Calculated properties

optB86b-vdW on r2SCAN geometries run on V2N (P-31m), Ru on N's site, the lowest of the inequivalent sites, rich limits set by the pure elements or spontaneous vacancies, ignoring other compounds (remark: not checked against measurements) finished: defect formation energy of dissolved Ru, V-rich chemical potentials, bulk Ru reference = 3.42 eV, defect formation energy of dissolved Ru, N-rich chemical potentials, bulk Ru reference = 6.70 eV
scalar-relativistic r2SCAN run on Mn + As system (two neutral atoms in free space), most stable electronic state found within the spin-unrestricted approach finished: twice the total spin projection (2S_z) at 0.6 Å = 0.00, twice the total spin projection (2S_z) at 0.7 Å = 0.00, twice the total spin projection (2S_z) at 0.8 Å = 2, twice the total spin projection (2S_z) at 0.9 Å = 2, twice the total spin projection (2S_z) at 1 Å = 2, twice the total spin projection (2S_z) at 1.2 Å = 2
transition-state theory on RPBE//r2SCAN+rVV10 run on otherwise clean AlN(112̄0) surface, reaction NH3(g) + H* → NH2* + H2(g) (exchange with a surface group; the molecule's H atom bonds to the surface group's H atom, and the rest of the molecule stays on the surface) at a surface Al atom, 1.07 nm² surface cell (remark: not checked against measurements; a higher saddle may lie on the way; the barrier may be largely the molecule's release from another site) finished: log rate (base 10, s⁻¹ per free site) with the gas at 1 Torr as the initial state, at 1100 °C = 1.8, log rate (base 10, s⁻¹ per free site) with the gas at 1 Torr as the initial state, at 1350 °C = 2.0, log rate (base 10, s⁻¹ per free site) with the gas at 1 Torr as the initial state, at 1600 °C = 2.1, log10 of the surface reaction rate constant in s⁻¹, starting from the adsorbed state, at 1100 °C = 7.7, log10 of the surface reaction rate constant in s⁻¹, starting from the adsorbed state, at 1350 °C = 8.5, log10 of the surface reaction rate constant in s⁻¹, starting from the adsorbed state, at 1600 °C = 9.2
HISS run on threefold-coordinated N with a dangling bond (bonded to two Al and one Ga) near Si₃N₄/Al₀.₂₅Ga₀.₇₅N interfaces on polar Al₀.₂₅Ga₀.₇₅N faces, 0.8 Å into the Al0.25Ga0.75N from interface 2, the N face, (000-1), of Al0.25Ga0.75N against Si3N4, total charge +1, reaction: N-H + H on an anion → bare N + H2 (remark: one path at one site in one model; not checked against measurements) finished: ΔE of the initial state vs. lone neutral DB, free H₂ and one hole at E_VBM(Al₀.₂₅Ga₀.₇₅N) = -6.50 eV
r²SCAN run on a-InGaZnO (In:Ga:Zn = 1:4:1), O atom (bonded to 2 Ga and 2 Zn; 3.01 Å from the defect) at an O vacancy (charge 0; the missing O was bonded to 3 Ga; nearest metals Ga at 1.5 Å, Ga at 1.7 Å, Ga at 2.3 Å, Ga at 3.1 Å and Zn at 3.1 Å) (remark: not checked against measurements; a learned potential made the glass; with the core hole its sign may differ) finished: initial-state O 1s core-level binding energy shift relative to the O average in the defect-free film = 0.41 eV, defect-induced initial-state shift in the O 1s binding energy of the same atom = -0.13 eV
HSE run on CsCl-type CaHg, r2SCAN-relaxed structure finished: Sharvin conductance per unit area through the (001) plane = 0.623 ×10¹⁵ S/m², Sharvin conductance per unit area through the (110) plane = 0.742 ×10¹⁵ S/m², Sharvin conductance per unit area through the (111) plane = 0.810 ×10¹⁵ S/m²
HSE06 on r2SCAN+rVV10 geometries run on vdW trilayer of MoS₂ (AbA, bottom), MoS₂ (CaC, middle) and WS₂ (AcA, top), registry given bottom first, anions in caps, strained to a shared lattice constant a (remark: not checked against measurements) finished: projected weight of the lowest-energy conduction band state on layer 2 from the bottom = 100 %, projected weight of the lowest-energy conduction band state on layer 3 from the bottom = 0.00 %
r2SCAN + Boltzmann transport with a constant relaxation time run on Y₂Ir₃Si₅ (Ibam, #72), at the r2SCAN equilibrium geometry, lattice constants ordered c < a < b (remark: this method missed its lab check on Hall coefficients for a constant mean free path) finished: ordinary Hall coefficient R0 at 295 K in a weak field parallel to a (negative for electron-like carriers) = 5.40 ×10⁻¹⁰ m³/C, normal Hall coefficient at 295 K (low field along b, negative for n-type conduction) = -4.71 ×10⁻¹⁰ m³/C, normal Hall coefficient at 295 K in a weak magnetic field parallel to c (negative for n-type conduction) = 8.06 ×10⁻¹⁰ m³/C, ordinary RH at 295 K (low-field limit, directional average, negative if electron-like) = 2.92 ×10⁻¹⁰ m³/C
DD-r2SCAN run on bixbyite diindium trioxide, osmium incorporated on the indium sublattice, ground-state structure at each charge state q (remark: its two charges lie on unlike sites or axes; not checked against measurements) finished: triple donor level (3+/2+) above Ev = 0.82 eV, pressure coefficient of ε(+3/+2) − EV = -21 meV/GPa, ∂(E_CBM − ε(+3/+2))/∂P = 57 meV/GPa
HSE06 on r2SCAN geometries run on amorphous Ga₂O₃, Ga atom (bonded to 4 O; to 5 O without the defect; 2.12 Å from the defect) at an O vacancy (charge 0; the missing O was bonded to 3 Ga; nearest metals Ga at 1.4 Å, Ga at 1.6 Å, Ga at 2.1 Å, Ga at 3.0 Å and Ga at 3.4 Å) (remark: such values missed their lab check; a learned potential made the glass) finished: NQCC C_Q for Ga-71 = 25.1 MHz
r2SCAN-D4//ωB97X-D3(BJ) run on intermediate of the gas-phase ligand exchange Cu(Me-amd) + AlCl3 → CuCl + Al(Me-amd)Cl2, singlet, with both the old and the new bonds; Me-amd: N,N'-dimethylacetamidinate (remark: not checked against measurements) finished: 298 K enthalpy referenced to the isolated reactants = -309.5 kJ/mol
PBE0-D3(BJ)//ωB97X-D3(BJ) run on gas-phase dissociative ionization e⁻ + WO2(OMe)2 → WO(OMe)2⁺ + O + 2 e⁻ (remark: not checked against measurements) finished: thermochemical threshold at 0 K = 14.05 eV
HSE run on Na adsorbed on free-standing monolayer 1T-SnS₂ (remark: depends on the cell's size; not checked against measurements) finished: E_form (neutral, bcc Na reference) = -1.06 eV
optB88-vdW//r2SCAN+rVV10 run on amorphous SiO₂ film surface with an areal OH density of 4.1/nm², reaction [C2H3O2]* + Mo(C6H6)2 → [C2H3O2]Mo(C6H6)* + C6H6 at a full inhibitor layer of acetic acid (bound by AcOH + OH* → C2H3O2* + H2O; 3.4 per nm²), less one molecule per cell,, 1.45 nm² supercell (remark: not checked against measurements; a structure isn't fully relaxed; from a constrained structure, not a true saddle; one patch of a glass that a learned potential made; the slab has a lower form) finished: transition-state energy referenced to the reactants at infinite separation = 0.80 eV
r2SCAN on HSE06 geometries run on elemental silicon-I, manganese at an interstitial site, charge 0, spin 3/2, about C3v symmetry, nucleus: Si with 4 Si at 2.34 to 2.40 Å and 1 Mn at 2.78 Å, 2.78 Å from the atom with the most spin, mean of 3 alike (remark: the isotropic part lacks core polarization) finished: A_iso(²⁹Si) = -1.63 MHz, ²⁹Si anisotropic HFCC A_aniso (A∥ = A_iso + 2A_aniso) = 0.63 MHz
RPBE run on Ru₂Al₃ (I4/mmm, #139), copper incorporated on the aluminum sublattice, Al site, Wyckoff 4e (remark: not checked against measurements) finished: relative formation energy of Cu (most stable site = 0) under extreme Ru-rich conditions, at which a native defect forms at no energy cost = 0.00 eV, relative formation energy of Cu (most stable site = 0) under extreme Al-rich conditions, at which a native defect forms at no energy cost = 1.90 eV, formation energy relative to the most stable Cu site, at the midpoint of the chemical potential range = 0.17 eV
r²SCAN run on amorphous InGaZnO4 of low density (5.53 g/cm³), Ga atom (bonded to 4 O; 3.43 Å from the defect) at interstitial H (charge -1; as H on metal; nearest metals In at 1.7 Å, Ga at 2.9 Å, In at 2.9 Å, Ga at 3.4 Å and Ga at 3.5 Å) (remark: such values missed their lab check; a learned potential made the glass; usually not the lowest form at this charge; includes a lasting rearrangement of the glass; the sign means little, as η is near 1) finished: NQCC C_Q for Ga-71 = 15.8 MHz, EFG asymmetry parameter η = 0.97
r2SCAN-D4/SMD//B3LYP-D4 with no outer waters run on aqueous equilibrium [VF6]⁻ + F⁻ ⇌ [VF7]²⁻ (remark: the same calculation in ωB97M-V/SMD missed its lab check; the method's mean absolute error on like measurements is 8.8 log units) finished: log10 of the stability constant at 25 °C = -6.4
r²SCAN run on a-InGaZnO (In:Ga:Zn = 1:1:2), O atom (bonded to 1 Ga and 2 Zn; 2.74 Å from the defect) at interstitial H (charge -1; as H on metal; nearest metals Zn at 1.7 Å, In at 2.0 Å, Zn at 2.5 Å, Ga at 3.1 Å and Zn at 3.1 Å) (remark: not checked against measurements; a learned potential made the glass; usually not the lowest form at this charge; without the cell's charged background, about 0.2 eV higher per unit of positive charge; with the core hole its sign may differ) finished: initial-state O 1s core-level binding energy shift relative to the O average in the defect-free film = -0.32 eV, defect-induced initial-state shift in the O 1s binding energy of the same atom = -0.14 eV
transition-state theory on rev-vdW-DF2//r2SCAN+rVV10 (no better than guessing on published processes) run on bare W(110) versus amorphous Si3N4 with 4.3 NH2 and 4.3 NH per nm², initial uptake of trichloro(cyclopentadienyl)hafnium with no inhibitor, precursor at 10 Pa (remark: this method missed its lab check on sticking probabilities; first steps on ideal surfaces, not a film's selectivity; one patch of a glass that a learned potential made; the slab has a lower form; this approach missed its lab check on selectivity; uptake on W(110) may be too high) finished: base-10 logarithm of the uptake rate on W(110) relative to Si₃N₄ at 150 °C = 2.1, base-10 logarithm of the uptake rate on W(110) relative to Si₃N₄ at 250 °C = 3.0, base-10 logarithm of the uptake rate on W(110) relative to Si₃N₄ at 350 °C = 3.7
B2GP-PLYP-D3(BJ)//ωB97X-D3(BJ) run on the gas-phase dissociative ionization e⁻ + TeOCl2 → TeOCl + Cl⁺ + 2 e⁻ (remark: not checked against measurements) finished: thermochemical threshold at 0 K = 15.50 eV
binary-encounter-Bethe (BEB) theory on Hartree-Fock orbitals with an ωB97M-V threshold run on gaseous HfF4(OMe2), name: (dimethyl ether)tetrafluorohafnium (remark: not checked against measurements; Hartree-Fock's electronic state may differ from DFT's) finished: Maxwell-averaged electron ionisation rate coefficient ⟨σv⟩ at Te = 2 eV = 4.7e-17 m³/s, Maxwell-averaged electron ionisation rate coefficient ⟨σv⟩ at Te = 3 eV = 6.7e-16 m³/s, Maxwell-averaged electron ionisation rate coefficient ⟨σv⟩ at Te = 5 eV = 7.2e-15 m³/s, Maxwell-averaged electron ionisation rate coefficient ⟨σv⟩ at Te = 10 eV = 5.7e-14 m³/s
transition-state theory on PBEsol with r2SCAN+rVV10's prefactor run on isolated Ir(ads) on biaxially strained Mo(110) (ε = −1.5%, compressive) (remark: not checked against measurements) finished: surface-diffusion hop rate per path, lowest-barrier direction, 25 °C = 0.012 s⁻¹, surface-diffusion hop rate per path, lowest-barrier direction, 100 °C = 8.2 s⁻¹, surface-diffusion hop rate per path, lowest-barrier direction, 250 °C = 13000 s⁻¹, surface-diffusion hop rate per path, lowest-barrier direction, 400 °C = 810000 s⁻¹
HSE06 (partly with r2SCAN force constants) + T-matrix and Boltzmann transport run on zinc-blende boron monophosphide, sulfur incorporated on the phosphorus sublattice, N_defect = 1e20 cm^-3, charge state +1, free-carrier scattering omitted (remark: the same calculation in r2SCAN missed its lab check on dopants that give free carriers) finished: average phonon-defect scattering rate at 1.5 THz due to force-constant changes only = 0.0015 ns⁻¹, average phonon-defect scattering rate at 2 THz due to force-constant changes only = 0.0047 ns⁻¹, average phonon-defect scattering rate at 3 THz due to force-constant changes only = 0.024 ns⁻¹, average phonon-defect scattering rate at 4 THz due to force-constant changes only = 0.076 ns⁻¹, average phonon-defect scattering rate at 6 THz due to force-constant changes only = 0.48 ns⁻¹, average phonon-defect scattering rate at 8 THz due to force-constant changes only = 2.6 ns⁻¹
r2SCAN ΔSCF on r2SCAN+rVV10 geometries run on hydroxylated α-Al₂O₃(0001) (15.3 bridging OH/nm²), N atom (in C9H24HfN3; bonded to 2 C and Hf; one of 3 alike) of the adsorbed product of the step O-H* + Hf(NEtMe)4 → O-Hf(NEtMe)3* + HNEtMe, areal coverage of 0.73 per square nanometer (remark: its lab check passed, but had no case like this; the product may have lower forms) finished: N 1s core-level binding energy (CLBE, from the surface's pre-adsorption vacuum level, aligned to one measured peak) = 401.23 eV
GGA-PBEsol run on IrAl (Pm3̄m, #221), aluminum monovacancy (remark: the same calculation in r2SCAN missed its lab check on diffusion in compounds; pairs of vacancies form at almost no cost in this crystal) finished: Q (formation plus migration), stoichiometric crystal at 300 °C = 2.55 eV
LAK on r2SCAN geometries run on Ta-doped SnO₂ (P42/mnm, 6.25% of Sn sites substituted, 1.7×10²¹ cm⁻³), neutral dopants in a periodic supercell, undoped r2SCAN lattice parameters, without SOC (remark: the same calculation in HSE06 missed its lab check; the band is ill-defined, so it's taken as rigid; the Fermi level is uncertain; dopant states pin the Fermi level, so the carrier count is an estimate) finished: Fermi level position with respect to the valence band edge (EF − Ev) = 3.706 eV, optical band gap widening = 1.725 eV
r2SCAN-D4//PBE0-D3(BJ) run on gas-phase reaction Ir(thd)(cod) + NH3 → Ir(NH2)(cod) + Hthd, cod: 1,5-cyclooctadiene, thd: 2,2,6,6-tetramethyl-3,5-heptanedionato (remark: not checked against measurements; a species has a lower, rearranged form) finished: ΔH_298K for the reaction = 177.8 kJ/mol
r2SCAN ΔSCF on r2SCAN+rVV10 geometries run on Ru(0001) slab with an ordered (2×2) overlayer of O adatoms in threefold hcp positions (¼ monolayer), surface Ru atom (bonded to H and 9 Ru; 1.2 Å below the adsorbate-free surface's top heavy atom) beside intact adsorbed SiMe4, areal coverage of 0.99 per square nanometer (remark: its lab check passed, but had no case like this) finished: binding energy of the Ru 3d5/2 photoemission line (zero at the Fermi level, calibrated using one measured line) = 279.58 eV, ruthenium 3d5/2 core-electron binding energy shift (ΔCEBE) from the same level in the substrate = -0.42 eV, Ru 3d5/2 core-level shift excluding final-state screening, relative to the same line of the substrate = -0.38 eV, relaxation contribution to the Ru 3d5/2 chemical shift with respect to the substrate peak = -0.04 eV
PBEsol ΔSCF on r2SCAN+rVV10 geometries run on β-Si3N4(0001) with 6.0 NH2 and 6.0 NH per nm², N atom (in C4H15HfN4; bonded to 2 H and N; accepting an H bond from N) of the adsorbed product of the step N-Hf(NMe2)3* + N2H4 → N-Hf(NMe2)2(NHNH2)* + HNMe2 (earlier: Hf(NMe2)4 binds at N-H and loses NMe2 as HNMe2), coverage 0.67 per nm² (remark: not checked against measurements; the product may have lower forms) finished: N 1s core-electron binding energy shift (ΔCEBE) relative to N bound to 2 H and N in an isolated N₂H₄ molecule = -2.20 eV
scalar-relativistic ωB97M-V run on an isolated pair of neutral C and Ge atoms, lowest electronic state found, head-on collision, by centre-of-mass energy (remark: not checked against measurements) finished: internuclear separation at closest approach for E = 1000 eV = 0.3657 Å, internuclear separation at closest approach for E = 3000 eV = 0.2229 Å
HSE run on HfO₂:Gd,Nb (3.12 and 3.12 cat%, respectively) in the monoclinic P21/c phase, cell and ions relaxed to zero stress, single Hf₃₀GdNbO₆₄ SQS cell (remark: not checked against measurements; 4f levels left out) finished: calculated band gap Eg (counting any defect levels) = 4.58 eV